DFT results

Task: estimate the MVS result for Ag<sub>2</sub>NaInI<sub>4</sub> in #10.
Answer: theoretical band gap 1.94 eV

Q: What does DFT (LDA) give for Sc<sub>2</sub>Co<sub>3</sub>Ga in #166 (at 10 GPa) (remark: without LO-TO splitting)?
A: The top optical phonon is 411 cm-1.

Task: estimate the DFT-PBEsol result for ScAl5N6 in P3m1 (-1.5% biaxial strain in the (0001) plane).
Answer: volume 10.8 Å³/atom

Task: estimate the M05 result for Hf<sub>2</sub>PtSe<sub>3</sub>STe<sub>2</sub> in #8 (+2% biaxial strain in the (001) plane).
Answer: theoretical band gap 1.60 eV